Simulation summary

We ran DFT (PBEsol) on Mg3HgRhNi (C2) and found that its calculated density is 6.853 g/cm³, its ⟨dNN⟩ is 2.616 Å, its lattice parameter a is 5.501 Å, its cell parameter along the b axis is 8.556 Å, its lattice constant c is 5.141 Å and its conventional unit cell angle β is 119.4 deg. We ran DFT (PBEsol) on ordered Sc0.5Al0.5N (P-4m2) (at a pressure of 4.5 GPa) (remark: without LO-TO splitting) and found that its highest phonon wavenumber at q = 0 (without LO–TO splitting) is 673 1/cm. When Sr2Au3Ge (R-3m) is calculated with DFT (PBEsol), the density of electronic states g(E) within roughly 0.2 eV on either side of the Fermi level is 0.394 states/eV per atom. When Mo3TaCN (Cm) is calculated with OFR2, the density of electronic states g(E) within roughly 0.2 eV on either side of the Fermi level is 0.549 states/eV per atom.